Calculated properties

crystal & space group & case & theory & remark & result \\
\hline
amorphous In-Ga-O with In:Ga = 1:5 & - & Ga atom (bonded to 4 O; 3.28 Å from the defect) at interstitial H (charge +1; as a hydroxyl; nearest metals Ga at 2.2 Å, Ga at 2.5 Å, In at 2.6 Å, Ga at 2.8 Å and Ga at 3.0 Å) & LAK on r²SCAN geometries & such values missed their lab check; a learned potential made the glass & ⁷¹Ga QCC (C_Q) -19.3 MHz \\
bare amorphous Al2O3 & - & etch step NF3(g) → 2 F (each on 1 Al) + NF (on 2 Al and 2 O), with the surface's Al-O formed, and Al-O parted (NF3 breaking its N-F bond), 1.11 nm² cell & r²SCAN+rVV10 & not checked against measurements; one patch of a glass that a learned potential made & activation energy from the adsorbed state 0.14 eV; saddle-point energy relative to the separated-reactant asymptote -0.36 eV; backward activation energy E_a,b 3.85 eV \\
fluorinated monoclinic HfO2(-111), with 18.3 F per nm² & - & reaction Hf(py)2* + 4 F* → Hf vacancy + HfF4(py)2(g) (py = pyridine) at a top Hf atom (originally bonded to 6 F; already out on the surface, 6.3 Å from its lattice site), in a rebuilt form of the surface, 1.31 nm² cell & ωB97M-V//r²SCAN+rVV10 & not checked against measurements; crowded by its periodic images; the surface has many rebuilt forms, and lower ones may exist; the surface is metastable, as it has a lower form & E_des of the etch product 3.92 eV \\
monoclinic zirconia & P2_1/c & As incorporated on the Zr sublattice, net spin moment: 0 μB for charge +1, 1 μB for charge 0 & DD-r²SCAN & one charge is never the lowest (negative U); one vibration describes it poorly; such values missed their lab check & Huang–Rhys factor in charge state +1, starting from the geometry of charge state 0 47; effective vibrational energy ħΩ of the charge +1 state along the +1/0 configuration coordinate 43 meV; Huang–Rhys factor in charge state 0, starting from the geometry of charge state +1 72; effective vibrational energy ħΩ of the charge 0 state along the +1/0 configuration coordinate 28 meV \\
β-Ga2O3 & C2/m & Mn on Ga's site, octahedral Ga site, neutral, 4 unpaired electrons, 1e20 defects/cm³, averaged over directions & HSE06 (partly with r²SCAN force constants) + T-matrix and Boltzmann transport & the same calculation in r2SCAN missed its lab check; leaves out scattering by the defect's spin or reorientation & lattice thermal conductivity (T = 300 K, boundary mean free path Λ_b = 20 nm) 5.44 W/(m·K); lattice thermal conductivity (T = 300 K, boundary mean free path Λ_b = 100 nm) 8.66 W/(m·K); lattice thermal conductivity (T = 300 K, boundary mean free path Λ_b = 1000 nm) 12.9 W/(m·K) \\
amorphous In-Ga-O with In:Ga = 1:2 & - & In atom (with a share of the trapped electrons; neighbours O at 2.19, 2.20, 2.23, 2.27 and 2.29 Å; nearest metal In at 2.83 Å; 2.08 Å from the defect) at an O vacancy holding one H (charge -1; as H on metal; the missing O was bonded to 2 In and 2 Ga; nearest metals In at 1.8 Å, Ga at 2.0 Å, In at 2.1 Å, Ga at 2.5 Å and Ga at 3.7 Å) & LAK on r²SCAN geometries & such values missed their lab check, which had only other elements; a learned potential made the glass; metals trap two of the electrons, and in HSE06 such forms are almost never as stable as charge +1 & C_Q (e²qQ/h) of ¹¹⁵In -203 MHz; quadrupolar asymmetry parameter η_Q 0.72 \\
wurtzite gallium nitride & - & complex formed by Mn incorporated on the Ga sublattice and As incorporated on the N sublattice, charge +2, spin 1, about C3v symmetry, nucleus: Ga with 4 N at 1.94 to 1.98 Å, 4.75 Å from the atom with the most spin & r²SCAN on HSE06 geometries & - & ⁶⁹Ga nuclear quadrupole coupling eQV_zz/h 13.2 MHz; Voronoi spin population of the atom 0.001 electrons \\
all-amorphous ZrO2-on-Al2O3 stack & - & O atom (bonded to 3 Al at 1.73 to 1.82 Å; 4.3 Å from the defect's centre; 3.0 Å into the amorphous Al2O3 from the interface) at an O vacancy (charge +1; spin moment 1 μB; 0.5 Å into the amorphous Al2O3 from the interface) in a stack & r²SCAN ΔSCF on HSE06 geometries & atoms' shifts narrowly missed their lab check; one small model of the interface; the mean of any spin-split line & E_B(O 1s, with defect) − E_B(O 1s, same atom without defect) 0.00 eV \\
gaseous ZrF & - & name: zirconium monofluoride & binary-encounter-Bethe (BEB) theory on G0W0 levels//ωB97X-D3(BJ) & not checked against measurements; a ground state's spin is unsure & electron-impact TICS at 8 eV 0.718 Å²; electron-impact TICS at 10 eV 1.99 Å²; electron-impact TICS at 12 eV 3.01 Å²; electron-impact TICS at 15 eV 4.10 Å²; electron-impact TICS at 20 eV 5.49 Å²; electron-impact TICS at 30 eV 6.84 Å² \\
otherwise clean (110)-oriented GaSb surface & - & reaction In(CH3)2* → InCH3* + CH3* (decomposition of an adsorbed fragment; the group's CH3 moves to a surface Ga atom that is three or more bonds from its site, and its In atom bonds to a surface Ga atom that is bonded to its site) at two bonded surface atoms (Ga-CH3 and Sb-In(CH3)2), 1.58 nm² supercell & transition-state theory on r²SCAN+rVV10 & this method missed its lab check on barriers; the surface rearranged as it relaxed & log₁₀ of the first-order rate constant for barrier crossing at 400 °C, in s⁻¹ 4.9; log₁₀ of the first-order rate constant for barrier crossing at 550 °C, in s⁻¹ 6.5; log₁₀ of the first-order rate constant for barrier crossing at 700 °C, in s⁻¹ 7.7 \\
w-aluminum nitride & - & complex formed by an Al monovacancy and Sc incorporated on the Al sublattice, charge -2, spin 1/2, about C1 symmetry, nucleus: Al with 4 N at 1.86 to 1.89 Å, 1.89 Å from the atom with the most spin & PBEsol on HSE06 geometries & - & quadrupole coupling constant C_Q(²⁷Al) -4.19 MHz; Voronoi spin population of the atom 0.004 electrons \\
β-Si3N4(0001) surface with 6.0 NH2/nm² and 6.0 NH/nm² & - & reaction N-Zr(NH2)2(NMe2)* + NH3 → N-Zr(NH2)3* + HNMe2 (co-reactant's ligand exchange; following N-H* + Zr(NMe2)4 → N-Zr(NMe2)3* + HNMe2 and then N-Zr(NMe2)3* + NH3 → N-Zr(NH2)(NMe2)2* + HNMe2 and then N-Zr(NH2)(NMe2)2* + NH3 → N-Zr(NH2)2(NMe2)* + HNMe2; the grafted Zr is bonded to one N, one NH and one NH2 of the surface), cell area 1.50 nm² & rev-vdW-DF2//r²SCAN+rVV10 & not checked against measurements; includes a rearrangement of the surface & E_ads before reaction (negative = bound) -0.69 eV \\
molybdenum & Im-3m & ordered alloy with Cd substituting for 1 of 16 Mo atoms, Mo15Cd cell in Pm-3m, no net charge, uniaxial-stress tension in [100], other stress components zero & GGA-PBEsol & - & σ_true (tension, ε = 1%) 3.06 GPa; σ_true (tension, ε = 2.5%) 7.30 GPa; σ_true (tension, ε = 5%) 13.5 GPa; σ_true (tension, ε = 7.5%) 18.4 GPa; σ_true (tension, ε = 10%) 21.5 GPa; σ_true (tension, ε = 11.2%) 22.1 GPa \\
bixbyite yttrium oxide & - & complex formed by N incorporated on the O sublattice and Ge incorporated on the Y sublattice, C1 geometry, q = -2 & HSE06 at r²SCAN's lattice & - & d(N–Ge) at the defect 1.843 Å \\
amorphous SiO2 with 4.1 OH per nm² & - & reaction O-H* + MgCp2 → O-Mg(C5H5)* + CpH (first ligand exchange), 1.45 nm² cell & HSE06-D3(BJ)//r²SCAN+rVV10 & one patch of a glass that a learned potential made; the reference surface relaxed to a lower form & position of the reacted slab's lowest empty electronic state relative to E_vac after release of any product gas -1.49 eV \\
amorphous InGaZnO_x (In/Ga/Zn molar ratio 2/1/2) & - & O atom (bonded to 1 In, 1 Ga and 1 Zn; 3.23 Å from the defect) at interstitial H (charge +1; as a hydroxyl; nearest metals Ga at 2.5 Å, Ga at 2.5 Å, Zn at 2.6 Å, In at 2.7 Å and In at 2.7 Å) & r²SCAN & such values missed their lab check; a learned potential made the glass; includes a lasting rearrangement of the glass & ¹⁷O NMR quadrupolar coupling parameter C_Q 5.22 MHz; quadrupolar asymmetry parameter η_Q 0.77 \\
gaseous MoO2(acac)(CH3) & - & acac: acetylacetonate & ωB97X-D3(BJ) & - & electric dipole moment 6.67 D \\
exit-channel complex of the gas-phase MoOCl3 + Zn(C2H5)2 → MoO(C2H5)Cl2 + Zn(C2H5)Cl ligand exchange & - & S = 1/2 & r²SCAN-D4//ωB97X-D3(BJ) & not checked against measurements & ΔH_298 with respect to the isolated reactants -151.6 kJ/mol \\
CH3CH2OH* → CH2CH2OH* + H* on Ru(0001) at a MeCp precoverage of 1.9 nm⁻² & - & supercell area of 1.59 nm² & rev-vdW-DF2 & this method missed its lab check on clean surfaces' barriers; any barrier to entering the layer is left out & energy of the activated complex relative to the reactant in the gas phase 0.17 eV \\
YAl3N4 & Cm & Nb incorporated on the Y sublattice, ordered alloy & r²SCAN with HSE06 band edges & such peaks were too low in GaN & E_em (radiative h⁺ capture, initial charge +1) 2.01 eV \\
the reaction SiCl2SiCl3* → SiCl3* + SiCl2* on Si-terminated HfSi(210) (axes b < c < a) & - & - & r²SCAN+rVV10//rev-vdW-DF2 & not checked against measurements & reaction energy relative to isolated adsorbed species, without coadsorbate interactions -0.65 eV \\
IGZO & P2/m & complex formed by a F interstitial and Si incorporated on the Ga sublattice, ordered-cation model, N↑ − N↓ equivalent to 1 μB at q = +1 and 0 μB at q = 0, q = 0 not in its lowest-energy configuration but a metastable one & r²SCAN & the same atoms are lower as another defect; one charge would lose its carrier to a band; such energies were too low in their lab check & photon energy of vertical emission on electron capture at charge +1, if radiative 0.51 eV; E_abs for hole photoemission to the valence band from q = +1 (vertical) 1.28 eV \\
amorphous Ga-Zn-O with Ga:Zn = 1:5 & - & Zn atom (bonded to 4 O; 3.59 Å from the defect) at an O vacancy holding one H (charge +1; as H on metal; the missing O was bonded to 1 Ga and 2 Zn; nearest metals Ga at 1.7 Å, Zn at 1.9 Å, Zn at 2.1 Å, Ga at 3.2 Å and Zn at 3.2 Å) & LAK on r²SCAN geometries & such values missed their lab check; a learned potential made the glass & QCC C_Q for Zn-67 32.9 MHz \\
the reaction AlH(CH3)2* → Al(CH3)2* + H* on Al/Ni-terminated NiAl(110) precovered with 2.4 (Cp) per nm² & - & 1.64 nm² cell & harmonic transition-state theory on optB88-vdW//rev-vdW-DF2 & the same calculation in rev-vdW-DF2 missed its lab check on clean surfaces' barriers; the layer rearranges into a higher form than its reference, and a lower one may exist; the search may have missed a lower arrangement of the layer & log₁₀ of the forward rate constant k_f (s⁻¹) at 200 °C 11.5; log₁₀ of the forward rate constant k_f (s⁻¹) at 300 °C 11.8; log₁₀ of the forward rate constant k_f (s⁻¹) at 400 °C 12.1; log₁₀(k_−1/s⁻¹), reverse step, per site with θ = 1 for each reacting adsorbate, T = 300 °C 12.7 \\